With DFT-PBEsol, we obtain for a neutral vacancy on the Hf sublattice (V_Hf) in a sheet of hafnium ditelluride (periodic cell with 36 atoms) a work function of 5.2 eV.